First-principles data

triclinic BiSe2 (space group P-1), at 1 GPa; rVV10; lattice parameter along the a axis: 4.131 Å; b-axis length: 5.852 Å; c-axis length: 7.956 Å; D_calc: 6.908 g/cm3; average distance from each atom to its closest neighbor: 2.649 Å; minimum first-shell coordination distance d_min of Bi: 2.754 Å
tetragonal Au5NiBi (space group P4/mmm); DFT (PBEsol) (remark: without LO-TO splitting); top zone-centre optical mode: 165 cm⁻¹
monoclinic Nb2TaMo6 (space group C2/m); GAM; near-Fermi-level density of states (DOS, window half-width ≈ 0.2 eV): 0.485 states/eV per atom
rhombohedral Ta4SiC5 (space group R3m); rev-vdW-DF2; calculated bandgap: 0.00 eV
monoclinic Mg2MnIBr5 (space group Cm), spins ferromagnetic; vdW-DF2; magnetization M: 0.56 Bohr magnetons per atom
tetragonal HfZrTi2O8 (space group P422); hybrid DFT (HSE06); calculated minimum direct band gap: 4.741 eV
tetragonal Mg2Zn3S5 (space group I-4m2); hybrid DFT (HSE06); D_calc: 3.205 g/cm3; average distance from each atom to its closest neighbor: 2.375 Å; lattice parameter along the a axis: 3.894 Å; c-axis length: 27.68 Å; mean distance d_avg of the 4 nearest atoms from the Zn site: 2.360 Å
In2Al4As3Sb3 (space group P3m1); DFT (r2SCAN); Hill-averaged shear modulus G_H: 32.40 GPa; Hill-averaged Young's modulus: 82.04 GPa; second-order elastic constant C11: 106.2 GPa; second-order elastic constant C12: 35.83 GPa; second-order elastic constant C13: 31.04 GPa
Y2WMoGe2C (space group Cm), +3% uniaxial strain along [001]; MGGAC (remark: doubtful: the average over energy may be far from the value at the Fermi level itself, and can even change the other way); near-Fermi-level density of states (DOS, window half-width ≈ 0.2 eV): 0.256 states/eV per atom
trigonal Hf2ZrSiC4 (space group P3m1), P3m1 order with 30% unlike pairs; hybrid DFT (HSE06); calculated bandgap: 1.77 eV
rhombohedral MgHg5S6 (space group R32); SevenNet-l3i5 (machine-learned potential); frequency of the lowest Γ-point optical mode (negative values denote imaginary frequencies): -87.46 cm⁻¹
orthorhombic TbPtC2 (space group Amm2), -1% uniaxial strain along [100]; DFT (r2SCAN) (remark: doubtful: the cells may be in different spin or electronic states, so their differences needn't come from the stated change); near-Fermi-level density of states (DOS, window half-width ≈ 0.2 eV): 0.723 states/eV per atom; ⟨v_F⟩: 1.497 10⁵ m/s; degree of spin polarisation around E_F: -73.72 %; maximum local spin moment: 5.719 Bohr magnetons
monoclinic Hf6SiGe5 (space group C2); GAM; ΔE_f: -0.66 eV atom⁻¹
rhombohedral Pt2Cu3Ga2 (space group R3m), +1.5% uniaxial strain along [0001]; PET-OMat-S (machine-learned potential); average volume per atom: 14.3 Å³/atom
tetragonal Ag2CuAlSe4 (space group I-4); DFT (PBEsol); near-Fermi-level density of states (DOS, window half-width ≈ 0.2 eV): 0.720 states/eV per atom
antiperovskite Fe3CuN; PET-OMat-S (machine-learned potential); ΔE_f: -0.06 eV atom⁻¹
Pb2Sn6Se7S (space group Cm); hybrid DFT (HSE06); calculated bandgap: 0.88 eV
rhombohedral Bi2SbGaTe6 (space group R3m); r2SCAN+D3(BJ); average volume per atom: 32.4 Å³/atom
hexagonal Mg2In2O5 (space group P6_3/mmc); hybrid DFT (HSE06) (remark: doubtful: it includes the strain energy of another functional's geometry); ΔE_f: -2.08 eV atom⁻¹
rhombohedral Cr3Mo3Si2 (space group R-3), at 5 GPa; DFT (PBEsol); near-Fermi-level density of states (DOS, window half-width ≈ 0.4 eV): 0.598 states/eV per atom
Ca3MgW4O16 (space group C2); MACE-MPA-0 (machine-learned potential); average volume per atom: 13.1 Å³/atom
orthorhombic Al4AsSb3 (space group Pmm2); DFT (r2SCAN); energy per atom referenced to the I-42m atomic arrangement: 4.076 meV atom⁻¹
ReCoGe (space group P-62m); DFT (PBEsol) (remark: without LO-TO splitting); top zone-centre optical mode: 339 cm⁻¹
tetragonal TiMnCo4Si2 (space group P4/nmm); DFT (PBEsol); frequency of the lowest Γ-point optical mode (negative values denote imaginary frequencies): 118.9 cm⁻¹